Crystal & Space group & System & Method & Remark & Heat of formation [eV per atom] & measured \\
\hline
PtSSe3Sn & C2/m & - & rev-vdW-DF2 & - & -0.4 & - \\
CdHg2Te3 & Imm2 & - & GGA-PBE & doubtful: it includes the strain energy of another functional's geometry & -0.2 & - \\
Bi4Sb2Te9 & C2/m & - & DFT-LDA & doubtful: it includes the strain energy of another functional's geometry & -0.2 & - \\
ordered BiSbSe0.5Te2.5 & Pm & - & rVV10 & doubtful: it includes the strain energy of another functional's geometry & -0.2 & - \\
HfTiV2Zn12 & I4/mmm & - & PBE+D3(BJ) & - & -0.1 & - \\
Al2Ga2Lu3O12Sc & R3 & - & GGA-PBEsol & doubtful: it includes the strain energy of another functional's geometry & -3.1 & - \\
TaN & P-62m & - & GGA-PBEsol & - & -1.4 & TaN (phase not stated): formation enthalpy -58.2 kcal/mol (298 K) \\
ordered PtGe0.125Si0.875 & Pm & - & SCAN & doubtful: it includes the strain energy of another functional's geometry & -0.8 & - \\
CGe2Si8Sn & Cm & - & GGA-PBE & - & 0.2 & - \\
CoNi & R-3m & - & GGA-PBEsol & - & 0.0 & - \\
ordered In0.5Ga0.25Al0.25N & Pm & - & PW91 & doubtful: it includes the strain energy of another functional's geometry & -0.4 & - \\
ordered Al0.25In0.5Ga0.25As0.75P0.25 & Cm & - & PBEsol+D3(BJ) & - & -0.2 & - \\
gamma-trigermanium tetranitride & Fd-3m & - & GGA-PBEsol & - & -0.1 & Ge3N4 (phase not stated): formation enthalpy -15.7 kcal/mol (298 K) \\
BiRh2SbZr2 & R3m & - & r2SCAN+rVV10 & doubtful: it includes the strain energy of another functional's geometry & -1.0 & - \\
spinel MgIn2O4 & Fd-3m & - & PBEsol+D3(BJ) & - & -2.0 & - \\
GST-124 (GeSb2Te4) & R3m & sheet, 1 ML & RPBE & doubtful: it includes the strain energy of another functional's geometry & -0.1 & - \\